## Sc$_2$AsPO$_6$ in R3m, rhombohedral
r2SCAN results
reciprocal of the direction-averaged inverse hole effective mass: 4.664 m_0
maximum phonon frequency at Γ (simulation cell): 850.0 cm⁻¹
ΔH$_{mix}$ relative to ScAsO$_3$ (R3m) and ScPO$_3$ (R3m): 4.131 meV per atom

## YSi2NbO8 in I-4m2
r2SCAN results
reciprocal of the direction-averaged inverse hole effective mass: 2.495 m_0

## Al$_2$MgGeN$_4$ in I$\bar{4}$2m, tetragonal
M11-L results
remark: doubtful
reciprocal of the direction-averaged inverse hole effective mass: 0.828 m_0

## PtSnS$_2$Se$_2$ in C2/m, monoclinic
r²SCAN+rVV10 results
reciprocal of the direction-averaged inverse hole effective mass: 0.405 m_0

## GeZr$_2$O$_6$ in Cm, monoclinic
TASK results
remark: doubtful
reciprocal of the direction-averaged inverse hole effective mass: 2.794 m_0

## Ag2B2Te3Se in C2
r2SCAN results
reciprocal of the direction-averaged inverse hole effective mass: 0.225 m_0
maximum phonon frequency at Γ (simulation cell): 545.8 cm⁻¹

## ZnBeTeSe in Pmc2$_1$, orthorhombic
r2SCAN results
reciprocal of the direction-averaged inverse hole effective mass: 0.410 m_0
maximum phonon frequency at Γ (simulation cell): 470.9 cm⁻¹
ΔH$_{mix}$ relative to BeZnTe$_2$ (Pmc21) and BeZnSe$_2$ (Pmc21): 41.74 meV per atom

## BaCaN12 in Pm
r2SCAN results
remark: doubtful
reciprocal of the direction-averaged inverse hole effective mass: 6.454 m_0

## Bi4S3OCl4 in P3m1
r²SCAN+rVV10 results
reciprocal of the direction-averaged inverse hole effective mass: 0.781 m_0
Voigt–Reuss–Hill shear modulus: 11.05 GPa
E$_{VRH}$: 28.75 GPa
second-order elastic constant C$_{11}$: 66.52 GPa
second-order elastic constant C$_{12}$: 27.86 GPa

## NbKO$_2$ in R3m, rhombohedral
vdW-DF3-opt2 results
reciprocal of the direction-averaged inverse hole effective mass: 0.564 m_0

## Ga$_2$AgAsSe$_2$ in I$\bar{4}$m2, tetragonal
r2SCAN results
reciprocal of the direction-averaged inverse hole effective mass: 0.132 m_0

## InPbCrF6 in P3
r²SCAN+rVV10 results
reciprocal of the direction-averaged inverse hole effective mass: 2.444 m_0
Voigt–Reuss–Hill shear modulus: 14.30 GPa
E$_{VRH}$: 36.51 GPa
second-order elastic constant C$_{11}$: 62.85 GPa
second-order elastic constant C$_{12}$: 37.15 GPa
second-order elastic constant C$_{13}$: 13.41 GPa